Computed values

According to RPBE on rescaled r2SCAN geometries, the sulfur interstitial in Ru$_2$Al$_3$ [I4/mmm, #139] (at 1 bar S$_2$, assuming no compound formation) (remark: not checked against measurements) has a log10 of the sulfur solubility (atoms per host atom) at 100 °C of -29.8, a log10 of the sulfur solubility (atoms per host atom) at 400 °C of -19.1 and a log10 of the sulfur solubility (atoms per host atom) at 800 °C of -14.0.
According to PBEsol on rescaled r2SCAN geometries, vacancy-trapped sulfur in W [Pm-3n, #223] (most stable of the inequivalent W sites, vacancies equilibrated, in 1 bar of S$_2$, assuming no compound precipitates) (remark: not checked against measurements) has a log10 of the sulfur solubility (atoms per host atom) at 100 °C of -16.6, a log10 of the sulfur solubility (atoms per host atom) at 400 °C of -11.1 and a log10 of the sulfur solubility (atoms per host atom) at 800 °C of -8.5.